First-principles data

crystal & space group & functional & remark & result & measured \\
\hline
rhombohedral platinum carbide PtC & R$\bar{3}$m, #166 & r2SCAN-L & doubtful: it includes the strain energy of another functional's geometry & E$_{f}$ 1.08 eV/atom & - \\
orthorhombic manganese nitride Mn$_{2}$N & Pnnm, #58 & AM05 & - & density of states N(E) averaged over approximately E$_{F}$ ± 0.2 eV 0.707 states/eV per atom; spin polarization near the Fermi level -8.02 %; largest single-site spin moment (m$_{max}$) 2.131 μ_B & Mn2N (orthorhombic, Pbcn): ordered moment 1.6 μB (for Mn, 120 K) \\